Hg₃Te₅Zn₂ [I4̄m2, tetragonal] (uniaxial strain ε = +1.2% along [001]) was studied in BEEF-vdW (remark: doubtful: the result may have an error that comes from the set-up or the analysis), where its softest optical mode frequency at q = 0 (negative if unstable) equals -62.35 cm⁻¹.

Within LDA, aluminum orthoniobate [F4̄3m, cubic] is found to have a softest optical mode frequency at q = 0 (negative if unstable) of 53.77 cm⁻¹.

Ba₂CdF₂Te₂ [P4̄m2, tetragonal] (cell parameters taken from Ba₂ZnTe₂F₂) was studied in r2SCAN, where its softest optical mode frequency at q = 0 (negative if unstable) equals 52.10 cm⁻¹.

BaCu₂HfS₄ [I222, orthorhombic] (uniaxial strain ε = +2.4% along [100]) was studied in PBEsol, where its softest optical mode frequency at q = 0 (negative if unstable) equals -31.23 cm⁻¹, its average electronic part of the relative permittivity equals 7.170 and its directionally averaged long-wavelength refractive index equals 2.678.

Within PBEsol, Ni₃RhTa₂ [R3̄m, rhombohedral] is found to have a softest optical mode frequency at q = 0 (negative if unstable) of -29.68 cm⁻¹.

Within PBEsol, chalcopyrite lithium indium ditelluride ((110) plane strained biaxially by +2.4%) is found to have a softest optical mode frequency at q = 0 (negative if unstable) of 40.26 cm⁻¹, an average electronic part of the relative permittivity of 7.369 and a directionally averaged long-wavelength refractive index of 2.715.

α-oxygen (P = 1.5 GPa) was studied in rVV10, where its softest optical mode frequency at q = 0 (negative if unstable) equals 151.5 cm⁻¹.

Within PBEsol, RhSY [F4̄3m, cubic] is found to have a softest optical mode frequency at q = 0 (negative if unstable) of 137.4 cm⁻¹.